Simulation summary

[PBEsol] Ti6C3N2 (C2/m), (110) surface, 13.0 Å film: surface formation energy = 3.00 J m-2
[HSE06] Sc4HfNi5 (P4/mmm), (101) surface, 9.2 Å film: DOS near EF (about ±0.2 eV) = 0.452 states/eV per atom
[HSE06] rhombohedral chromium trichloride (R-3), sheet, 2-layer: maximum local spin moment = 3.006 Bohr magnetons
[SG4] SnCuPdCo (P3m1), substitutional Ni impurity at the Co site, 1-in-9 replacement: DOS near EF (about ±0.4 eV) = 0.977 states/eV per atom